Calculated properties

* free pair of neutral sodium and molybdenum atoms, lowest-energy electronic solution found, vs. two non-interacting atoms: scalar-relativistic PBE0 (remark: not checked against measurements) E_int at R = 1.8 Å 4.310 eV, E_int at R = 2 Å 2.015 eV, E_int at R = 2.2 Å 0.746 eV, E_int at R = 2.4 Å 0.026 eV, E_int at R = 2.6 Å -0.367 eV
* free pair of neutral magnesium and germanium atoms, lowest-energy electronic solution found, vs. two non-interacting atoms: scalar-relativistic MP2 (remark: not checked against measurements) E_int at R = 0.5 Å 768.2 eV, E_int at R = 0.6 Å 453.9 eV, E_int at R = 0.7 Å 270.1 eV, E_int at R = 0.8 Å 160.5 eV, E_int at R = 0.9 Å 98.43 eV, E_int at R = 1 Å 62.94 eV